Relaxed structures from a DFT study of these cases:
- Mo in place of one Si atom in the top plane of the Mo/Si-terminated tetragonal MoSi2(110) surface
- Mo in place of one Si atom 2.3 Å below the Mo/Si-terminated tetragonal MoSi2(110) surface
- Mo in place of one Si atom 4.5 Å below the Mo/Si-terminated tetragonal MoSi2(110) surface

They can include metastable forms, forms that only their symmetry keeps from distorting, and reference structures, such as a clean host or a free molecule. Many lattices were held, and may come from another functional. Learned potentials proposed many of the starting structures, and made any amorphous part.

A slab (19 Mo and 35 Si atoms), relaxed in rev-vdW-DF2 with the first 18 atoms held:
54
Lattice="7.8727 0 0 -3.9298 6.8142 0 0 0 24.9" pbc="T T F"
Si -0.647 1.121 5.5
Mo 1.969 1.136 5.5
Si 4.585 1.15 5.5
Mo -1.965 3.407 5.5
Si 0.651 3.421 5.5
Si 3.292 3.393 5.5
Si -3.283 5.693 5.5
Si -0.642 5.664 5.5
Mo 1.974 5.678 5.5
Mo 0 0 7.773
Si 2.616 0.014 7.773
Si -1.318 2.286 7.773
Si 1.322 2.257 7.773
Mo 3.938 2.271 7.773
Si -2.612 4.529 7.773
Mo 0.004 4.543 7.773
Si 2.62 4.557 7.773
Si 1.327 6.8 7.773
Mo 1.971 1.135 10.036
Mo -1.965 3.407 10.034
Si 3.291 3.396 10.048
Si -0.645 5.667 10.048
Mo 1.973 5.676 10.036
Si -0.648 1.123 10.051
Si 4.587 1.145 10.051
Si 0.654 3.418 10.051
Si -3.28 5.688 10.052
Si 2.619 0.006 12.321
Si -1.318 2.286 12.314
Si 1.316 2.261 12.324
Mo 3.944 2.273 12.303
Si -2.614 4.533 12.334
Mo 0 4.539 12.303
Si 2.626 4.55 12.321
Mo -3.929 6.812 12.304
Si 1.326 6.807 12.324
Mo 1.955 1.137 14.545
Mo 1.979 5.691 14.545
Si -0.657 1.139 14.602
Si 4.58 1.137 14.597
Mo -1.975 3.425 14.612
Si 0.664 3.419 14.597
Si 3.275 3.406 14.622
Si -3.28 5.686 14.637
Si -0.646 5.685 14.622
Mo 3.931 2.285 16.742
Mo -0.004 4.556 16.742
Mo -0.009 0.015 16.762
Si 1.325 2.26 16.857
Si 1.323 6.799 16.857
Si 2.595 0.022 16.953
Si -1.329 2.304 16.979
Mo -2.616 4.535 17.043
Si 2.623 4.579 16.953

A slab (19 Mo and 35 Si atoms), relaxed in rev-vdW-DF2 with the first 18 atoms held:
54
Lattice="7.8727 0 0 -3.9298 6.8142 0 0 0 24.9" pbc="T T F"
Si -0.647 1.121 5.5
Mo 1.969 1.136 5.5
Si 4.585 1.15 5.5
Mo -1.965 3.407 5.5
Si 0.651 3.421 5.5
Si 3.292 3.393 5.5
Si -3.283 5.693 5.5
Si -0.642 5.664 5.5
Mo 1.974 5.678 5.5
Mo 0 0 7.773
Si 2.616 0.014 7.773
Si -1.318 2.286 7.773
Si 1.322 2.257 7.773
Mo 3.938 2.271 7.773
Si -2.612 4.529 7.773
Mo 0.004 4.543 7.773
Si 2.62 4.557 7.773
Si 1.327 6.8 7.773
Mo 1.97 1.135 10.043
Si 4.587 1.145 10.049
Si 7.222 1.124 10.042
Mo -1.963 3.406 10.033
Si 3.292 3.398 10.042
Si -3.28 5.689 10.049
Mo 1.974 5.676 10.033
Si 0.652 3.42 10.052
Si -0.645 5.669 10.057
Mo 7.865 0.002 12.296
Si -1.31 2.272 12.307
Si 1.322 2.258 12.324
Mo 3.941 2.279 12.296
Si -2.606 4.543 12.323
Mo 0.006 4.541 12.316
Si 2.628 4.543 12.307
Si 1.312 6.802 12.323
Si -1.304 6.812 12.354
Mo 5.914 3.381 14.549
Mo 1.994 5.661 14.549
Si 7.214 1.115 14.622
Mo 1.959 1.154 14.592
Si 4.599 1.156 14.586
Si 0.653 3.418 14.599
Si 3.304 3.4 14.622
Si 4.579 5.684 14.586
Mo -0.661 5.7 14.895
Mo 3.973 2.263 16.752
Mo 3.932 6.781 16.752
Si 1.335 2.235 16.88
Si 6.527 2.239 16.915
Si -2.58 4.516 16.921
Mo 0.019 4.517 16.87
Si 2.674 4.557 16.915
Si 1.321 6.766 16.92
Si 2.571 0.092 17.174

A slab (19 Mo and 35 Si atoms), relaxed in rev-vdW-DF2 with the first 18 atoms held:
54
Lattice="7.8727 0 0 -3.9298 6.8142 0 0 0 24.9" pbc="T T F"
Si -0.647 1.121 5.5
Mo 1.969 1.136 5.5
Si 4.585 1.15 5.5
Mo -1.965 3.407 5.5
Si 0.651 3.421 5.5
Si 3.292 3.393 5.5
Si -3.283 5.693 5.5
Si -0.642 5.664 5.5
Mo 1.974 5.678 5.5
Mo 0 0 7.773
Si 2.616 0.014 7.773
Si -1.318 2.286 7.773
Si 1.322 2.257 7.773
Mo 3.938 2.271 7.773
Si -2.612 4.529 7.773
Mo 0.004 4.543 7.773
Si 2.62 4.557 7.773
Si 1.327 6.8 7.773
Mo 1.962 1.137 10.031
Si 7.213 1.12 10.042
Mo -1.963 3.414 10.031
Si 0.656 3.412 10.04
Si 3.292 3.393 10.04
Si -3.278 5.684 10.04
Si -0.635 5.675 10.042
Si 4.598 1.128 10.087
Mo 1.972 5.681 10.054
Si 2.608 0.007 12.286
Si -1.309 2.288 12.286
Si 1.321 2.261 12.344
Mo 3.934 2.279 12.319
Mo 0.003 4.523 12.303
Si 2.629 4.542 12.325
Si 5.258 4.531 12.344
Mo -3.913 6.805 12.303
Mo 5.239 0.015 12.637
Si -0.634 1.104 14.62
Mo 1.962 1.108 14.572
Mo -1.938 3.399 14.572
Si -0.634 5.645 14.62
Si 0.66 3.371 14.656
Si 3.306 3.367 14.666
Mo 2.023 5.592 14.681
Si -3.245 5.659 14.656
Si 4.566 1.182 14.784
Mo 3.94 2.268 16.826
Mo 0.026 4.531 16.768
Mo 3.941 6.789 16.768
Si 2.602 0.018 16.932
Si 1.325 2.216 16.937
Si -1.315 2.299 16.933
Si -2.578 4.505 16.937
Si 2.623 4.552 17.03
Si 1.353 6.754 16.997
